Simulation summary

Crystal  Symmetry  Case  Functional  Remark  Result
non-defect O atom near the interface of a-InGa$_{3}$Zn$_{2}$O$_{8}$ with an a-Al$_{2}$O$_{3}$ overlayer  -  6.3 Å into the amorphous InGa3Zn2O8 from interface 1, total charge +1, reaction: O-H → H on another O, sought towards the channel's middle  HSE06  one path at one site in one model; not checked against measurements  activation energy of the forward reaction 0.75 eV; reverse barrier 0.58 eV; total-energy change from initial to final state 0.17 eV
amorphous SiO$_{2}$ with 4.1 F/nm²  -  ligand transfer F* + HCl → Cl* + HF, which hands Cl to a top Si atom (originally bonded to 3 O and 1 F), 1.45 nm² cell  ωB97M-V//r²SCAN+rVV10  r2SCAN+rVV10 missed its lab check on barriers; one patch of a glass that a learned potential made  activation energy E$_{a}$, referenced to the adsorbed state 2.01 eV; energy of the TS referenced to the separated reactants 1.73 eV; transition-state energy relative to the adsorbed products 1.49 eV; E$_{a}$,overall (largest rise from any state to a later one, incl. desorption) 2.01 eV
surface reaction SiF$_{2}$N(CH$_{3}$)$_{2}$(a) → SiFN(CH$_{3}$)$_{2}$(a) + F(a) on the Si termination of hexagonal MoSi$_{2}$(10$\bar{1}$1)  -  -  rev-vdW-DF2  this method missed its lab check; the surface itself rearranges; the barrier may be too low, as DFT didn't follow the whole path  activation barrier relative to the adsorbed reactant 0.76 eV
pseudomorphic In$_{0.5}$Ga$_{0.5}$As on InP(001)  -  interface 1  HISS  the alloy is an ordered stand-in; not checked against measurements  conduction band offset (CBM of InP less that of In0.5Ga0.5As) 0.37 eV
gas-phase dissociative ionization e⁻ + RhCp(C2H4)2 → RhCp(C2H4) + C2H4⁺ + 2 e⁻  -  -  PBE0-D3(BJ)//ωB97X-D3(BJ)  not checked against measurements  thermochemical threshold E$_{th}$(0 K) 11.94 eV
ZnInGaO$_{4}$  R3m  Si$_{Ga}$, with the pure elements as reservoirs  r²SCAN with HSE06 band edges  not checked against measurements  formation energy with the Fermi level at midgap -2.78 eV; ground-state defect charge for E$_{F}$ − E$_{V}$ = E$_{g}$/2 1 e
a shorted capacitor of tetragonal (P4mm) PbZr0.5Ti0.5O3 (001) between RuO2-ended SrRuO3(001) electrodes  -  17 cation planes thick, ending in PbO, ordered alloy, cubic perovskite SrRuO3 strained to fit the film, abrupt single-domain model  r²SCAN+rVV10  not checked against measurements  polarization perpendicular to the film for the geometry of its central layers, taken at zero electric field 76.4 μC/cm2; perpendicular strain ε$_{⊥}$ at the centre of the film, measured from bulk with the same in-plane lattice -0.7 %; mean out-of-plane polar cation–anion off-centring in the bulk material 0.42 Å
As DB (AsGaIn back-bonded) near Al$_{2}$O$_{3}$/In$_{0.5}$Ga$_{0.5}$As(001) with As termination  -  1.3 Å into the In0.5Ga0.5As from interface 1, the upper As-terminated (001) face of In0.5Ga0.5As against Al2O3, total charge 0, reaction: As-H + HF → As-F + H2  RPBE + transition-state theory with a kT/h prefactor  one path at one site in one model; an end point may not be fully relaxed; more than one step, with one saddle converged; not checked against measurements  log10(k$_{rev}$/s⁻¹) with zero-point energy correction at 125 °C 0.0; log10(k$_{rev}$/s⁻¹) with zero-point energy correction at 400 °C 5.5
extra Ni atom on the surface of free-standing pentagonal monolayer PdSe$_{2}$  -  -  dielectric-dependent range-separated hybrid r²SCAN  -  charge state with the lowest formation energy at midgap E$_{F}$ 0.00 e; maximum stable defect charge q$_{max}$ 0.00 e; minimum stable charge state -1 e
hydroxylated m-ZrO$_{2}$($\bar{1}$11) surface (4.5 bridging OH/nm²)  -  reaction [C4H9S]* + Hf(NMe2)4 → NMe2* + [C4H9S]Hf(NMe2)3 (Hf(NMe2)4 = tetrakis(dimethylamido)hafnium) at a full inhibitor layer of butanethiol (bound by BuSH + OH* → C4H9S* + H2O; 3.0 per nm²), 1.33 nm² cell, gas at 10 Pa  transition-state theory on r²SCAN+rVV10  not checked against measurements; in the adsorbed product the ligand only bridges to the surface; no saddle was found; the products lie above the transition state; with estimated vibrations  log10 of the net rate per site in s⁻¹ at 150 °C, ignoring competing reactions -4.5; log10 of the net rate per site in s⁻¹ at 250 °C, ignoring competing reactions -3.0; log10 of the net rate per site in s⁻¹ at 350 °C, ignoring competing reactions -2.9
gas-phase NCO⁺ formation via e⁻ + SbCl$_{2}$(NCO) → SbCl$_{2}$ + NCO⁺ + 2e⁻  -  -  PBE0-D3(BJ)//ωB97X-D3(BJ)  not checked against measurements  thermochemical threshold E$_{th}$(0 K) 15.04 eV
pseudomorphic Fe/TiN(111) with a clean, Ti-terminated substrate  -  -  r²SCAN+rVV10  this method missed its lab check on wetting; the slab's magnetism may be an artefact  per-atom energy of deposited monolayer 1 relative to the unstrained bulk metal (negative if the film wets the substrate) 0.39 eV; formation energy per atom of monolayer 2 relative to the unstrained bulk metal 0.24 eV; formation energy per atom of monolayer 3 relative to the unstrained bulk metal 0.46 eV; γ(1 ML/substrate) − γ(bare substrate), with μ$_{metal}$ = E$_{bulk}$ 0.81 J/m^2; monolayer binding energy per adatom, relative to atoms in vacuum, for the first ML (> 0 if bound) 4.49 eV